{"compound": "HfSnO₄(010) surface", "space_group": "#13", "system": "thickness t = 11.5 Å", "method": "HSE06", "calculated lowest direct band-gap energy E_dir [eV]": 4.503}
{"compound": "Li₅ReN₄(010) surface", "space_group": "#59", "system": "thickness t = 13.4 Å", "method": "HSE06", "calculated lowest direct band-gap energy E_dir [eV]": 3.418}
{"compound": "Rb₂ZrBr₆(111) surface", "space_group": "#225", "system": "thickness t = 6.1 Å", "method": "evGW0@r²SCAN", "calculated lowest direct band-gap energy E_dir [eV]": 6.784}
{"compound": "Ge₂Sb₂Se₅", "space_group": "#164", "system": "two-dimensional structure, 2 monolayers", "method": "r²SCAN+rVV10", "calculated lowest direct band-gap energy E_dir [eV]": 0.430}